crystal	symmetry	case	functional	result
Pb3SnSe4(110) slab	P4/mmm	6.1 Å film	HSE06	mean distance to the nearest neighbour 2.773 Å; distance between the film's outermost nuclei 2.831 Å; shortest distance between two atoms 2.691 Å
Au3In2Bi2(110) slab	C2/m	12.2 Å film	GGA-PBEsol	mean distance to the nearest neighbour 2.790 Å; distance between the film's outermost nuclei 10.18 Å; shortest distance between two atoms 2.727 Å
SrCaAg2	-	(110) film, about 11 Å thick, with Mg for the outermost Ca	GGA-PBEsol	mean distance to the nearest neighbour 2.940 Å; height between the outermost atoms 8.282 Å; distance from a replaced site to the nearest atom of the rest of the film 2.760 Å
La3Co(001) slab	Pnma	6.5 Å film	r²SCAN	mean distance to the nearest neighbour 2.548 Å; distance between the film's outermost nuclei 5.603 Å; shortest distance between two atoms 2.198 Å
RbHgBr3(001) slab	C2/m	20.4 Å film	HSE06	mean distance to the nearest neighbour 2.788 Å; distance between the film's outermost nuclei 18.26 Å; shortest distance between two atoms 2.551 Å
KNaTeBr6(11-20) slab	P312	14.7 Å film	r²SCAN	mean distance to the nearest neighbour 2.761 Å; distance between the film's outermost nuclei 13.47 Å; shortest distance between two atoms 2.514 Å
Fe5Co2	R-3m	(10-11) surface, 10.1 Å film	GGA-PBEsol	mean distance to the nearest neighbour 2.351 Å; distance between the film's outermost nuclei 9.334 Å; shortest distance between two atoms 2.280 Å
Fe3Pt2Ni	P4/mmm	(101) surface, 10.3 Å film	r²SCAN	mean distance to the nearest neighbour 2.500 Å; distance between the film's outermost nuclei 9.493 Å; shortest distance between two atoms 2.385 Å
CeCuOTe(101) slab	P4/nmm	11.1 Å film	GGA-PBEsol	mean distance to the nearest neighbour 2.395 Å; distance between the film's outermost nuclei 10.89 Å; shortest distance between two atoms 2.187 Å
ZrNb2CrC4	R3m	(11-20) surface, 7.9 Å film	GGA-PBEsol	mean distance to the nearest neighbour 2.012 Å; distance between the film's outermost nuclei 6.426 Å; shortest distance between two atoms 1.549 Å
PdZrAs2(100) slab	P4/nmm	9.7 Å film	r²SCAN	mean distance to the nearest neighbour 2.608 Å; distance between the film's outermost nuclei 8.082 Å; shortest distance between two atoms 2.459 Å
BaAs3(010) slab	P2_1/c	11.7 Å film	r²SCAN	mean distance to the nearest neighbour 2.645 Å; distance between the film's outermost nuclei 11.65 Å; shortest distance between two atoms 2.378 Å
MgAlB4	P6/mmm	(11-20) surface, 9.1 Å film	r²SCAN	mean distance to the nearest neighbour 1.924 Å; distance between the film's outermost nuclei 7.909 Å; shortest distance between two atoms 1.614 Å
RbHgTlCl6	P312	(11-20) surface, 10.2 Å film	GGA-PBEsol	mean distance to the nearest neighbour 2.573 Å; distance between the film's outermost nuclei 9.938 Å; shortest distance between two atoms 2.334 Å
Nb2Se	P4/nmm	two-dimensional (2D) nanosheet, 3 layers	r2SCAN+D3(BJ)	mean distance to the nearest neighbour 2.713 Å; height between the outermost atoms 26.93 Å; mean spacing of the layers 9.873 Å
Pd5Sn	C2/m	(100) surface, 16.5 Å film	r²SCAN	mean distance to the nearest neighbour 2.736 Å; distance between the film's outermost nuclei 15.04 Å; shortest distance between two atoms 2.690 Å